Computed values

| Formula | Space group | Functional | Remark | Highest-frequency Γ mode without LO–TO splitting [cm-1] |
|---|---|---|---|---|
| NiCuPb<sub>2</sub> | P-3m1, No. 164 | LDA | without LO-TO splitting | 214 |
| Sc<sub>4</sub>YN<sub>5</sub> | I4/m, No. 87 | r²SCAN | without LO-TO splitting | 576 |